Simulation summary

We ran DFT-HSE06 on a (100)-oriented surface of YScIn<sub>2</sub>N<sub>4</sub> (I-4m2) (7.1 Å thin film) and found that its ionization potential (IP) is 4.26 eV.